## Cd2SSe (P4/mmm)
PET-OMAD-S (machine-learned potential) results
atomic volume: 21.1 Å³/atom